Task: estimate the r2SCAN+SOC result for the (10-10) surface of Zr6SiSb2 (P-62m) (19.5 Å film).
Answer: work function 3.76 eV